## tetragonal TaZnGaAl [I-4m2]
DFT (r2SCAN) results
average Bader charge of Ta: -0.10 e
average Bader charge of Zn: -0.27 e
average Bader charge of Ga: -0.43 e
average Bader charge of Al: 0.80 e